Calculated properties

crystal	symmetry	system	experimental value	theory	remark	result
Ti$_{2}$Ta$_{3}$V$_{3}$	Immm, no. 71	with the lattice vectors of Ti$_{2}$Ta$_{3}$Nb$_{3}$	-	SG4	-	electronic DOS in a window of about ±0.2 eV centered on the Fermi energy 1.701 states/eV per atom
Co$_{2}$RuNi$_{2}$Al$_{5}$	P4mm, no. 99	-	-	DFT-r2SCAN	-	electronic DOS in a window of about ±0.2 eV centered on the Fermi energy 0.367 states/eV per atom; spin polarization P close to the Fermi level 22.75 %; maximum local spin moment 0.679 μB
Y2LaScS6	C2/m	-	-	SevenNet-0 (machine-learned potential)	-	arithmetic mean of the Voigt and Reuss shear moduli 27.19 GPa; Young's modulus (Voigt–Reuss–Hill average) 71.37 GPa; ν$_{H}$ 0.312; polycrystalline P-wave velocity 5.036 km s⁻¹; S-wave velocity of the polycrystalline material 2.630 km s⁻¹; elastic Debye temperature θ$_{D}$ 306.2 K
Sn$_{5}$Pb$_{3}$Si$_{2}$	Imm2, no. 44	-3% (010) biaxial strain	-	DFT-PBEsol	-	computed band-gap energy 0.00 eV
SnS	P4/nmm, no. 129	initially P4/nmm	SnS (Pnma): formation enthalpy -100 kJ/mol (298 K)	DFT (LDA)	doubtful: it includes the strain energy of another functional's geometry	formation energy from the elements -0.41 eV atom⁻¹
Pd$_{3}$In	Fm$\bar{3}$m, no. 225	-	-	PET-OMat-S (machine-learned potential)	-	V/N 16.5 Å³ per atom
SrPbHfNbO$_{6}$	P4/nmm, no. 129	-	-	DFT-r2SCAN	-	ρ 8.092 g/cm^3; ⟨d$_{NN}$⟩ 2.189 angstrom; length of lattice vector a 5.765 angstrom; lattice parameter c 8.177 angstrom; average distance from the Sr site to its 12 nearest neighbors 2.860 angstrom
FeCoPt	P6$_{3}$/mmc, no. 194	-	-	PBEsol+SOC	-	magnetic moment per atom 1.61 Bohr magnetons per atom
Ti2NiAl2	R3m	-	-	SevenNet-0 (machine-learned potential)	without LO-TO splitting	highest phonon wavenumber at q = 0 (without LO–TO splitting) 307 1/cm
Zr$_{4}$PtCu	I422, no. 97	-	-	DFT-r2SCAN	-	electronic DOS in a window of about ±0.2 eV centered on the Fermi energy 0.981 states/eV per atom
CaCo$_{7}$O$_{12}$	Im$\bar{3}$, no. 204	-	-	PET-OMat-S (machine-learned potential)	not the ground state	compression modulus 182 GPa
Cu$_{2}$NbVO$_{6}$	R3, no. 146	-1.5% strain applied along the [0001] axis	-	DFT-HSE06	-	computed band-gap energy 1.87 eV